Computed values

reaction Ir(CH2CHCCH2)(Cp)* → Ir(Cp)* + CH2CHCCH2* on Ir(111)
functional: harmonic transition-state theory on r2SCAN+rVV10//rev-vdW-DF2
remark: the same calculation in rev-vdW-DF2 missed its lab check on barriers
log10 of the forward rate constant in s⁻¹ at 200 °C: 11.9
log10 of the forward rate constant in s⁻¹ at 300 °C: 12.0
log10 of the forward rate constant in s⁻¹ at 400 °C: 12.1
log10 of the reverse rate coefficient in s⁻¹ per surface site at 300 °C, for unit coverages of the reacting species: 8.2

α-cristobalite SiO2(101) with 4.9 single silanols per nm², band of the Si-O stretch of OH bonded to Hf and Si (mixed with the motion of the slab's own bonds; one mode per cell) at the reacting site after the step Hf-O-H* + ZrCl4 → Hf-O-ZrCl3* + HCl (earlier: HfCl4 binds at O-H and loses Cl as HCl, then H2O replaces the grafted group's Cl with OH, releasing HCl (three times)), 1.6 nm² cell
functional: DFT-PBEsol
remark: such values missed their lab check in r2SCAN+rVV10; the product may have lower forms; less sure, as it couples to atoms that were held
harmonic frequency: 802 1/cm

gas-phase reaction AlCl2(NEt2) → AlHCl2 + EtN=CHMe
functional: ωB97M(2)//PBE0-D3(BJ)
remark: not checked against measurements; the saddle lies below the separated products
one-step enthalpic barrier at 298 K: 143.3 kJ/mol

H/Si(111) surface, H-covered everywhere but the reaction site, reaction AsH3(g) → AsH2* + H* (dissociative adsorption) at two neighbouring top atoms (bare Si and bare Si), A = 1.15 nm² per surface cell
functional: rev-vdW-DF2//r2SCAN+rVV10
remark: r2SCAN+rVV10 missed its lab check on barriers; a barrierless path may exist
energy barrier measured from the adsorbed state: 0.01 eV
transition state energy with respect to the isolated reactants: -0.83 eV
barrier for the reverse reaction: 1.92 eV

reaction cyclo[C(CH2CH3)CH2CH2CHCH]* → EtCpH* + H* on Si-terminated CoSi2(111), EtCpH: 1-ethylcyclopentadiene
functional: RPBE//rev-vdW-DF2
E<sub>a</sub> from the adsorbed reactant: 1.08 eV

HfO<sub>2</sub>/SiO<sub>2</sub>/Si<sub>0.75</sub>Ge<sub>0.25</sub>(001) (channel strained to Si), Ge atom (bonded to 2 Si at 2.38 to 2.39 Å and 2 Ge at 2.41 to 2.42 Å; 7.3 Å into the Si0.75Ge0.25 from the Si0.75Ge0.25/SiO2 interface at the channel's upper face) in a stack
functional: hybrid DFT (HSE06)
remark: one small model of the interface; the alloy is an ordered stand-in
Ge IAO charge (ground state): -0.05 e

molecularly adsorbed cyclohexa-1,3-diene on molybdenum (321), chd: 1,3-cyclohexadiene
functional: rev-vdW-DF2
remark: this method missed its lab check on binding energies
adsorption free energy in the harmonic approximation at 200 °C and 10 Pa: -1.66 eV
adsorption free energy in the harmonic approximation at 300 °C and 10 Pa: -1.39 eV
adsorption free energy in the harmonic approximation at 400 °C and 10 Pa: -1.12 eV

gaseous Ti(NH2)4, name: tetraamidotitanium
functional: ωB97M-V without VV10//ωB97X-D3(BJ)
remark: not checked against measurements
static isotropic electronic polarizability α<sub>iso</sub>: 11.7 Å^3

gaseous Mo(SiMe3)F4, name: tetrafluoro(trimethylsilyl)molybdenum
functional: ωB97M-V//ωB97X-D3(BJ)
remark: not checked against measurements
adiabatic IP (cation undergoes rearrangement): 6.69 eV

the gas-phase dissociative electron attachment e⁻ + Sb(NMe2) → Sb⁻ + NMe2
functional: r2SCAN-D4//ωB97X-D3(BJ)
remark: not checked against measurements; a ground state's spin is unsure
thermochemical threshold at 0 K: 0.70 eV

CHCHCHC on Rh(111) with 4.0 preadsorbed N atoms per nm², in-plane cell area 1.01 nm²
functional: optB88-vdW//rev-vdW-DF2
remark: the same calculation in rev-vdW-DF2 missed its lab check on clean surfaces; the layer rearranges into a higher form than its reference, and a lower one may exist
ΔE<sub>form</sub> (ref. CH<sub>4</sub>(g) and H<sub>2</sub>(g)): 4.45 eV
weakening of adsorption relative to the clean surface (positive if weaker): 0.57 eV

Ni3Si (Pm-3m), superlattice intrinsic stacking fault on (111), with a shift of 1/3[-1-12]
functional: LDA on r2SCAN geometries
remark: the same calculation in r2SCAN missed its lab check
fault energy per unit area: 435 mJ/m²